Calculated properties

TASK predicts that O-deficient site (V_O) with added N close to the a-Al2O3/a-InGaZn4O7 interface (1.9 Å from interface 1 on the amorphous Al2O3 side) (remark: one site in one model; the same calculation in HSE06 missed its lab check) has a thermodynamic charge-state transition energy (0/-1) measured from the valence band top of amorphous InGaZn4O7 of 1.46 eV.

TASK gives a Zn vacancy near the interface of amorphous HfO2 on amorphous InGaZn4O7 (2.2 Å into the amorphous InGaZn4O7 from interface 1) (remark: one site in one model; a metastable level in HSE06; the glass itself may hold the carrier; the defect moves or rebonds away from this site; includes a wider rearrangement of the stack; the same calculation in HSE06 missed its lab check) a thermodynamic charge-state transition energy (+1/0) measured from the valence band top of amorphous InGaZn4O7 of 0.41 eV and a thermodynamic charge-state transition energy (0/-2) measured from the valence band top of amorphous InGaZn4O7 of 0.37 eV.